Calculated properties

Cs3(B12H12)Cl(11-20) surface (R-3m), top layer a half-occupied layer of Cs, then 2 H
functional: DFT (r2SCAN)
direction-averaged surface stress (tensile positive): 0.0 N/m

Co2C(101) surface (Pnnm), top layer Co, then C
functional: DFT (r2SCAN)
direction-averaged surface stress (tensile positive): 1.0 N/m

NdNiAl4(112) surface (Cmcm), top layer Al, then Ni
functional: DFT (r2SCAN)
direction-averaged surface stress (tensile positive): 1.3 N/m

LaSiAs3 (Pna21), (010) surface, ending in As over Si2As
functional: DFT (r2SCAN)
direction-averaged surface stress (tensile positive): 0.6 N/m

Mg2PdGa2 (C2/m), (001) surface, ending in MgGa over MgPd
functional: DFT (r2SCAN)
direction-averaged surface stress (tensile positive): 0.3 N/m

W2Rh3Zn(101) surface (P4/mmm), top layer WRh, then RhZn
functional: DFT (r2SCAN)
direction-averaged surface stress (tensile positive): 2.9 N/m

Sr(AsF6)F(010) surface (P-1), top layer F, then F
functional: DFT (r2SCAN)
direction-averaged surface stress (tensile positive): 0.7 N/m

silver subfluoride (Ag2F) (P-3m1), (0001) face, top layer a half-occupied layer of F, then Ag
functional: DFT (r2SCAN)
direction-averaged surface stress (tensile positive): -0.2 N/m

LaZn2Al2(112) surface (I4/mmm), top layer Zn, then LaAl2
functional: DFT (r2SCAN)
direction-averaged surface stress (tensile positive): 0.9 N/m

Hf5Si3N(0001) surface (P63/mcm), top layer a half-occupied layer of Hf2N, then Hf3Si3
functional: DFT (r2SCAN)
direction-averaged surface stress (tensile positive): 1.1 N/m

rhombohedral Bi(0001) surface (R-3m), top layer Bi, then Bi
functional: r²SCAN+rVV10
direction-averaged surface stress (tensile positive): 1.0 N/m

InGa2As3(010) surface (Cc), top layer InGaAs, then As
functional: r²SCAN+rVV10
direction-averaged surface stress (tensile positive): 0.5 N/m